First-principles data

According to r²SCAN (VASP), interstitial Cu at the intrinsic stacking fault on (111) in aluminum antimonide (AlSb) (F-43m, No. 216) (charge +1, relative to its lowest site in the bulk on the polar fault's lower-energy side) (remark: not checked against measurements; uncertain by about 0.005 eV from the potential step across the fault) has a relative defect energy ΔE at a site with 3 antimony and 3 aluminum neighbours, 5.4 Å from the fault mid-plane on the anion-face side of -0.007 eV and a site energy at 12.1 Å from the fault center toward the anion face, next to 4 Sb of 0.180 eV.
At the PBEsol on rescaled r²SCAN geometries (VASP) level, the Se vacancy at the I2 stacking fault on (0001) in cadmium selenide (CdSe) (P63mc, No. 186) (charge 0, relative to its site in the bulk) (remark: not checked against measurements) shows an E_site (cubic stacking, 0.4 Å from the fault midplane toward the anion face) of 0.028 eV, a site energy at 3.1 Å from the fault center toward the cation face (cubic stacking) of 0.033 eV and a site energy at 4.0 Å from the fault center toward the anion face (hexagonal stacking) of -0.006 eV.
At the r²SCAN (VASP) level, N on C's site at the intrinsic stacking fault on (111) in carbon (C) (Fd-3m, No. 227) (charge +1, relative to its site in the bulk) (remark: not checked against measurements) shows a site energy at 0.3 Å from the fault center (hexagonal stacking) of 0.020 eV, a site energy at 1.8 Å from the fault center (hexagonal stacking) of 0.013 eV, a site energy at 2.3 Å from the fault center (cubic stacking) of 0.012 eV, a site energy at 3.9 Å from the fault center (cubic stacking) of 0.009 eV and a site energy at 10.1 Å from the fault center (cubic stacking) of 0.000 eV.
According to r²SCAN (VASP), Sc on B's site at the coherent twin boundary on (111) in BP (F-43m) (a rotation twin, charge 0, relative to its site in the bulk) (remark: not checked against measurements; a lower structure may be missing) has a site energy at 1.0 Å from the fault center toward the anion face (hexagonal stacking) of 0.073 eV, a site energy at 1.6 Å from the fault center toward the cation face (cubic stacking) of -0.178 eV, an E_site (cubic stacking, 3.6 Å from the fault midplane toward the anion face) of 0.159 eV, a site energy at 4.3 Å from the fault center toward the cation face (cubic stacking) of 0.036 eV and a site energy at 6.9 Å from the fault center toward the cation face (cubic stacking) of 0.003 eV.